First-principles data

Calculations on TiSi₂ growth on the Si-terminated (111) surface of C54-phase TiSi₂ by thermal ALD (TiF₄ first, SiH₃N(CH₃)₂ second) (doses: 10 Pa for 2 s then 100 Pa for 10 s, with 5 s purges) with a mean-field microkinetic model on optB88-vdW//rev-vdW-DF2 (worse than guessing on published processes) (remark: this model missed its lab check; some by-products' volatility is assumed; saturation is unsure, as dense layers rebuild the surface; no growth of TiSi2, with solid C favoured; that may be false, as this functional puts deposition too far uphill) yield a net areal density of Si atoms added per cycle at 300 °C of 0.067 atoms/nm² and a net areal density of Ti atoms added per cycle at 300 °C of 0.034 atoms/nm².

With a mean-field microkinetic model on optB88-vdW//rev-vdW-DF2 (worse than guessing on published processes), we obtain for thermal atomic layer deposition of WSi₂ from WOCl₄, followed by SiCl₄ and then H₂, on the Si-terminated (112) surface of tetragonal WSi₂ (doses: 10 Pa for 2 s then 100 Pa for 10 s then 100 Pa for 10 s, with 5 s purges) (remark: this model missed its lab check; some by-products' volatility is assumed; saturation is unsure, as dense layers rebuild the surface; no growth of WSi2, with solid SiO2 favoured; that may be false, as this functional puts deposition too far uphill) a net areal density of Si atoms added per cycle at 100 °C of 0.00 atoms/nm² and a net areal density of W atoms added per cycle at 100 °C of 0.00 atoms/nm².

Calculations on thermal ALD of TaSi2 on Si-terminated TaSi2(10-12) from Ta(CH3O)5, then Si2Cl6, then H2 (doses: 10 Pa for 2 s then 100 Pa for 10 s then 100 Pa for 10 s, with 5 s purges) with a mean-field microkinetic model on optB88-vdW//rev-vdW-DF2 (worse than guessing on published processes) (remark: this model missed its lab check; growth from the precursor alone may be false; the model has no sink for the precursor's carbon, so any that stays limits growth; saturation is unsure, as dense layers rebuild the surface; no growth of TaSi2, with solid C favoured; that may be false, as this functional puts deposition too far uphill) yield a net areal density of Si atoms added per cycle at 100 °C of 0.00 atoms/nm² and a net areal density of Ta atoms added per cycle at 100 °C of 0.00 atoms/nm².